{"formula": "wurtzite GaN", "sg": "P63mc", "case": "interstitial Ti, charge +3, spin 1/2, about Cs symmetry, nucleus: Ga with 4 N at 1.93 to 2.10 Å, 6.31 Å from the atom with the most spin", "xc": "HSE06", "remark": "rough, as it's sensitive to the k-mesh; the isotropic part lacks core polarization", "gallium-69 contact hyperfine constant [MHz]": 4.63, "b(⁶⁹Ga) (axial hf term, A∥ = a + 2b) [MHz]": 0.46}